Within DFT-HSE06, a Ni_Si center in 4H-silicon carbide (P6_3mc) (4H polytype, charge 0, spin 1, on the hexagonal site of Si, about Cs symmetry, nucleus: C with 3 Si at 1.86 Å and 1 Ni at 1.97 Å, 1.97 Å from the atom with the most spin) is found to have a smallest-magnitude principal value of the ¹³C hyperfine tensor of 20.6 MHz, a ¹³C hyperfine tensor eigenvalue with the second-largest absolute value of 24.3 MHz, a largest-magnitude principal component of the carbon-13 HFC tensor of 53.3 MHz and a part of the ¹³C hyperfine constant a_iso due to core-electron spin polarization of -11.1 MHz.